| compound | space group | case | theory | remark | result | experimental value |
|---|---|---|---|---|---|---|
| K3Li2Nb5O15 | #127 | - | HSE06 hybrid DFT | - | calculated smallest valence-to-conduction band gap at the same k-point 3.582 eV; orientationally averaged effective hole mass (harmonic average) 1.853 m0 | K3Li2Nb5O15 (P4bm): band gap = 3.2 eV (298 K) |
| Ba2Ag4CuGe3 | #115 | biaxially strained by +1% in the (001) plane | r2SCAN meta-GGA | doubtful | density of states N(E) averaged over approximately EF ± 0.2 eV 0.396 states/eV per atom | - |
| WReSeS3 | - | free-standing 2D crystal, uniaxial strain εxx = +1%, x ∥ shortest lattice vector | GGA-PBEsol | - | density of states N(E) averaged over approximately EF ± 0.2 eV 0.476 states/eV per atom; E_strained − E_unstrained 0.817 meV atom⁻¹; in-plane uniaxial stress (+ tensile, − compressive) 0.995 N/m | - |
| Ti7W5 | #65 | biaxially strained by +1.5% in the (001) plane | PET-MAD-S 1.6 (machine-learned potential) | - | E_strained − E_unstrained 4.015 meV atom⁻¹; half-trace of the in-plane stress tensor (compression negative) 2.543 GPa | - |
| AuAgSi4P4 | #13 | - | GGA-PBEsol | - | density of states N(E) averaged over approximately EF ± 0.4 eV 0.200 states/eV per atom | - |
| CoPt2Pd5 | #139 | AFM stacking of FM (001) layers | GGA-PBEsol | - | net magnetic moment μ 0.00 μB/atom | - |
| BaCaBiBr | #166 | uniaxially strained by -3% along [1-100] | PET-OMAD-S (machine-learned potential) | - | volume per atom 38.1 Å3/atom | - |
| Lu2Cu2SrPbTe6 | #38 | - | GGA-PBEsol | - | calculated energy gap 0.67 eV | - |
| Ga4N3P | Cm | - | TASK | - | median of the optical transition energies 7.238 eV | - |
| Cs2AgAuTe2 | P-6m2 | - | LDA+SOC | - | enthalpy of formation -0.65 eV/atom | - |
| TePCl | #156 | - | HSE06+D3 | - | calculated smallest valence-to-conduction band gap at the same k-point 1.730 eV; Voigt–Reuss–Hill shear modulus 19.41 GPa; Young's modulus E in the Hill approximation 47.65 GPa; second-order elastic constant C11 97.31 GPa; second-order elastic constant C12 20.44 GPa; second-order elastic constant C13 11.34 GPa | - |
| Fe11Si | #65 | - | SevenNet-0 (machine-learned potential) | without LO-TO splitting | maximum zone-center phonon frequency (no LO-TO splitting) 355 cm^-1 | - |